Calculations on neutral Mn on the Te site (6-fold site) in BaCaMnTe3 (space group Cmcm, no. 63) (36 atoms per supercell, pure elements as reference) with r²SCAN+rVV10 (remark: not the ground state) yield a formation energy of 5.75 eV.
With MACE-MPA-0 (machine-learned potential), we obtain for neutral Hf on the Cu site in MgHfCuZn (space group F-43m, no. 216) (32 atoms per supercell, pure elements as reference) a formation energy of 1.91 eV.
With HSE, we obtain for neutral In on the Ti site in TiPd6In (space group P4/mmm, no. 123) (32 atoms per supercell, pure elements as reference) (remark: doubtful: it includes the strain energy of another functional's geometry) a formation energy of 1.05 eV.
Calculations on a neutral Tl-site vacancy in TlIO3 (space group R3m, no. 160) (45 atoms per supercell, pure elements as reference) with r²SCAN (remark: doubtful: a missing or small moment may come from starting with too little spin, or none) yield a formation energy of 2.90 eV.